Calculated properties

formula	space group	case	theory	remark	result
an adatom of Sn on free-standing monolayer 2H-WS2	-	-	r2SCAN+rVV10 with spin–orbit coupling	such values missed their lab check	transition level ε(+/2+) measured from the VBM -0.57 eV; transition level ε(+/2+) measured down from the CBM 2.28 eV; defect level ε(+2/+1) with respect to the vacuum level -6.29 eV; transition level ε(0/+) measured from the VBM 0.63 eV; transition level ε(0/+) measured down from the CBM 1.08 eV; defect level ε(+1/0) with respect to the vacuum level -5.10 eV
beta-silicon nitride	-	Pd in an interstitial position (Pd$_{\mathrm{i}}$)	DD-RSH-CAM	a lower state may be missing; less sure for a partly filled d or f shell; this method missed its lab check	transition level ε(+/2+) measured from the VBM 0.90 eV; transition level ε(+/2+) measured down from the CBM 5.99 eV; transition level ε(0/+) measured from the VBM 2.62 eV; transition level ε(0/+) measured down from the CBM 4.26 eV; transition level ε(2−/0) measured from the VBM 5.98 eV; transition level ε(2−/0) measured down from the CBM 0.90 eV
2H-tungsten diselenide	P6$_3$/mmc	P substitutional on W (P$_{\mathrm{W}}$)	DD-RSH-CAM	a charge may not be stable; this method missed its lab check	transition level ε(0/+) measured from the VBM 0.02 eV; transition level ε(0/+) measured down from the CBM 1.49 eV; transition level ε(−/0) measured from the VBM 0.52 eV; transition level ε(−/0) measured down from the CBM 0.99 eV
α-aluminium fluoride	R$\bar{3}$c	C in an interstitial position (C$_{\mathrm{i}}$)	G0W0 from r2SCAN + r2SCAN relaxation energies	a lower state may be missing; the guest may have taken a host atom's site; an unsure finite-size correction; the host's gap may be too narrow; not converged with the cell's size; not checked against measurements	transition level ε(2+/4+) measured from the VBM 3.98 eV
α-beryllium oxide	-	Ru in an interstitial position (Ru$_{\mathrm{i}}$)	r2SCAN with HSE06 band edges	a lower state may be missing; less sure for a partly filled d or f shell; the host's gap may be too narrow	transition level ε(0/+) measured from the VBM 5.90 eV; transition level ε(0/+) measured down from the CBM 3.66 eV; transition level ε(−/0) measured from the VBM 6.37 eV; transition level ε(−/0) measured down from the CBM 3.20 eV; transition level ε(2−/−) measured from the VBM 7.11 eV; transition level ε(2−/−) measured down from the CBM 2.46 eV
an adatom of F on free-standing monolayer 1T-SnSe2	-	-	HSE06 hybrid DFT	the defect holds the carrier little better than the perfect sheet does; the same atoms are lower as another defect; a charge is only barely stable; such values missed their lab check	transition level ε(+/2+) measured from the VBM 0.03 eV; transition level ε(+/2+) measured down from the CBM 1.49 eV; defect level ε(+2/+1) with respect to the vacuum level -6.55 eV
HfZrO4	P21	N on O's site, an ordered alloy, on the 2a site with 2 Zr + 1 Hf + 1 O neighbours at a mean 2.21 Å	DD-RSH-CAM	a charge may not be stable; this method missed its lab check	transition level ε(2+/3+) measured from the VBM 2.32 eV; transition level ε(2+/3+) measured down from the CBM 4.42 eV; transition level ε(+/2+) measured from the VBM 2.48 eV; transition level ε(+/2+) measured down from the CBM 4.27 eV; transition level ε(0/+) measured from the VBM 2.56 eV; transition level ε(0/+) measured down from the CBM 4.18 eV
4H-SiC	P63mc	Be on C's site, on the quasi-cubic site of C, net spin 3 μB at charge +1 and 2 μB at charge 0	DD-r2SCAN	one charge is never the lowest (negative U); the same atoms are lower as another defect; the spin is unsure	transition level ε(0/+) measured from the VBM 1.25 eV; transition level ε(0/+) measured down from the CBM 2.25 eV